With transition-state theory on rev-vdW-DF2//r²SCAN+rVV10, we obtain for the reaction MoCl5 → MoCl4* + Cl* at a full inhibitor layer of aniline (bound by aniline → C6H6N* + ½ H2; 3.4 per nm²) on bare WC(0001), ending in W (0.88 nm² cell, gas at 10 Pa) (remark: not checked against measurements; each molecule is taken to wait as the bound ion; from a constrained structure, not a true saddle; other bonds change too; the top may be a constrained point on the way into the layer; with estimated vibrations) a log10(k$_{rev}$/s⁻¹) at 400 °C of -7.4.

Calculations on the reaction O-H* + HfCp(NMe2)3 → O-Hf(C5H5)(NMe2)2* + HNMe2 (HfCp(NMe2)3 = (cyclopentadienyl)tris(dimethylamido)hafnium) at a full inhibitor layer of bis(dimethylamino)dimethylsilane (bound by SiMe2(NMe2)2 + H* → SiC4H12N* + C2H7N; 1.7 per nm²) on amorphous HfO$_2$ with 6.7 OH per 100 Å² of surface (1.19 nm² surface unit cell, gas-phase pressure of 10 Pa) with transition-state theory on r²SCAN+rVV10 (remark: not checked against measurements; a product has no bond to the surface, and might desorb; a surface atom is drawn up, over an unknown barrier; one patch of a glass that a learned potential made; with estimated vibrations) yield a log10(k$_{rev}$/s⁻¹) at 250 °C of 4.7.

Calculations on the reaction MoOF4 → MoOF3* + F* at a full inhibitor layer of acetylacetone (enol) (bound by Hacac → C5H7O2* + ½ H2; 3.3 per nm²) on bare Mo(110) (1.54 nm² cell, gas at 10 Pa) with transition-state theory on optB88-vdW//r²SCAN+rVV10 (remark: not checked against measurements; each molecule is taken to wait as the bound ion; from a constrained structure, not a true saddle; other bonds change too; the top may be a constrained point on the way into the layer; with estimated vibrations) yield a log10(k$_{rev}$/s⁻¹) at 400 °C of 3.6.

With transition-state theory on r²SCAN+rVV10, we obtain for the reaction Si(nPr)(OMe)3 → Si(nPr)(OMe)2* + OMe* (Si(nPr)(OMe)3 = trimethoxy(propyl)silane) on bare W(110) surface (1.13 nm² surface unit cell, gas-phase pressure of 10 Pa) (remark: this method missed its lab check on sticking probabilities) a log10(k$_{rev}$/s⁻¹) at 250 °C of 4.8 and a log10 of the probability of reaction per gas-surface collision at 250 °C of 0.0.

Calculations on the reaction RuO4 → RuO3* + O* on bare tetragonal W2N(001), of the β-Mo2N type (1.46 nm² surface unit cell, gas-phase pressure of 10 Pa) with transition-state theory on r²SCAN+rVV10 (remark: this method missed its lab check on sticking probabilities; a higher saddle may lie on the way; a structure isn't fully relaxed; other bonds change too; the product is barely a minimum; the saddle may be that of another motion; the slab has a lower form) yield a log10(k$_{rev}$/s⁻¹) at 250 °C of 12.4.

Calculations on the reaction Ru(EtCp)2 → C14H17Ru* + H* (by C-H scission, on the surface's metal atoms; Ru(EtCp)2 = bis(ethylcyclopentadienyl)ruthenium) at a full inhibitor layer of butylamine (bound by BuNH2 → C4H10N* + ½ H2; 5.6 per nm²) on pristine TiN(100) (1.78 nm² surface unit cell, gas-phase pressure of 10 Pa) with transition-state theory on r²SCAN+rVV10 (remark: not checked against measurements; a higher saddle may lie on the way; from a constrained structure, not a true saddle; other bonds change too; with estimated vibrations) yield a log10(k$_{rev}$/s⁻¹) at 250 °C of 9.3 and a log10 of the probability of reaction per gas-surface collision at 250 °C of -26.4.

With transition-state theory on optB88-vdW//r²SCAN+rVV10, we obtain for the reaction Ru(EtCp)2 → C14H17Ru* + H* (by C-H scission; Ru(EtCp)2 = bis(ethylcyclopentadienyl)ruthenium) at a full inhibitor layer of aniline (bound by aniline + OH* → C6H6N* + H2O; 3.6 per nm²) on native oxide of Co metal (wurtzite CoO(0001) model, 5.7 bridging OH groups per nm²) (1.40 nm² surface unit cell, gas-phase pressure of 10 Pa) (remark: not checked against measurements; an unconfirmed saddle; other bonds change too; this method nearly closes the oxide's gap; with estimated vibrations) a log10(k$_{rev}$/s⁻¹) at 250 °C of 7.6.

Calculations on the reaction Hf(NMe2)4 → C8H23HfN4* + H* (by C-H scission; Hf(NMe2)4 = tetrakis(dimethylamido)hafnium) at a full inhibitor layer of butanethiol (bound by BuSH → C4H9S* + ½ H2; 5.7 per nm²), less one molecule per cell, on bare Ru(0001) surface (1.57 nm² surface unit cell, gas-phase pressure of 10 Pa) with transition-state theory on optB88-vdW//r²SCAN+rVV10 (remark: not checked against measurements; a product has no bond to the surface, and might desorb; an unconfirmed saddle; with estimated vibrations) yield a log10(k$_{rev}$/s⁻¹) at 250 °C of 3.5.